## dissociative electron capture by gaseous Ru(CO)2(N2) to form the Ru(CO)2⁻ anion and neutral N2
B2GP-PLYP-D3(BJ)//ωB97X-D3(BJ) results
remark: not checked against measurements
reaction threshold energy from thermochemistry at 0 K: -0.45 eV

## ion-pair process e⁻ + CoCl(CO)3 → [CoCl(CO)2]⁻ + [CO]⁺ + e⁻ (gas phase)
PBE0-D3(BJ)//ωB97X-D3(BJ) results
remark: not checked against measurements; a ground state's spin is unsure
reaction threshold energy from thermochemistry at 0 K: 13.19 eV

## the gas-phase dissociative ionization e⁻ + IrF2Cl2 → IrF2Cl + Cl⁺ + 2 e⁻
ωB97M-V//ωB97X-D3(BJ) results
remark: not checked against measurements
reaction threshold energy from thermochemistry at 0 K: 15.40 eV

## the gas-phase ion-pair formation e⁻ + SnH2(PH3) → SnH(PH3)⁺ + H⁻ + e⁻
ωB97M-V//ωB97X-D3(BJ) results
remark: not checked against measurements
reaction threshold energy from thermochemistry at 0 K: 8.31 eV

## electron-induced loss of a singly charged fluorine cation from gas-phase AlF2I leaving neutral AlFI and 2 free electrons
r2SCAN-D4//ωB97X-D3(BJ) results
remark: not checked against measurements
reaction threshold energy from thermochemistry at 0 K: 23.93 eV

## the gas-phase dissociative electron attachment e⁻ + VO(NH2)3 → V(NH2)3⁻ + O
r2SCAN-D4//ωB97X-D3(BJ) results
remark: not checked against measurements
reaction threshold energy from thermochemistry at 0 K: 6.50 eV

## the gas-phase dissociative electron attachment e⁻ + Ti(MeCp)Br3 → TiBr3 + MeCp⁻
ωB97M-V//ωB97X-D3(BJ) results
remark: not checked against measurements
reaction threshold energy from thermochemistry at 0 K: 1.43 eV

## PtBr⁺ formation from gas-phase PtOBr (e⁻ + PtOBr → PtBr⁺ + O + 2e⁻)
B2GP-PLYP-D3(BJ)//ωB97X-D3(BJ) results
remark: not checked against measurements; a ground state's spin is unsure
reaction threshold energy from thermochemistry at 0 K: 13.14 eV

## gas-phase ion-pair formation e⁻ + Sn(NMe2)3 → Sn(NMe2)2⁺ + NMe2⁻ + e⁻
ωB97M-V//ωB97X-D3(BJ) results
remark: not checked against measurements
reaction threshold energy from thermochemistry at 0 K: 7.43 eV

## gas-phase dissociative ionization e⁻ + AsEt3 → AsEt2⁺ + C2H5 + 2 e⁻
r2SCAN-D4//ωB97X-D3(BJ) results
remark: not checked against measurements
reaction threshold energy from thermochemistry at 0 K: 9.82 eV

## gas-phase reaction e + Sb(OH) → OH⁺ + Sb + 2e
B2GP-PLYP-D3(BJ)//ωB97X-D3(BJ) results
remark: not checked against measurements
reaction threshold energy from thermochemistry at 0 K: 15.96 eV

## gas-phase dissociative ionization e⁻ + CoMe(CO)3 → Co(CO)3 + CH3⁺ + 2 e⁻
B2GP-PLYP-D3(BJ)//ωB97X-D3(BJ) results
remark: not checked against measurements; the double hybrid and the other functionals disagree; a ground state's spin is unsure; spin-contaminated
reaction threshold energy from thermochemistry at 0 K: 12.67 eV